First-principles data

| crystal | system | functional | remark | Arrhenius E$_{a}$ for molecular desorption at 250 °C [eV] | log10 of the rate constant for non-dissociative desorption in s⁻¹ at 150 °C | log10 of the rate constant for non-dissociative desorption in s⁻¹ at 250 °C | log10 of the rate constant for non-dissociative desorption in s⁻¹ at 350 °C | log10 of the rate constant for non-dissociative desorption in s⁻¹ at 450 °C |
|---|---|---|---|---|---|---|---|---|
| bare ruthenium(0001) | H2O adsorbed on a full inhibitor layer of N,N-dimethylaniline (bound by PhNMe2 → C8H10N* + ½ H2; 1.9 per nm²), 1.57 nm² cell | transition-state theory on rev-vdW-DF2//r2SCAN+rVV10 | r2SCAN+rVV10 missed its lab check on layers' densities and losses | 0.29 | 11.1 | 11.7 | 12.2 | 12.5 |